DFT results

1. a 4-layer stack of WS2 in AbA BcB CaC AcA stacking, sites lettered from the bottom, anions in capitals: optB86b-vdW (remark: not checked against measurements) valence band maximum with respect to the top-surface vacuum level -5.382 eV, CBM energy referenced to the top-surface vacuum level -4.239 eV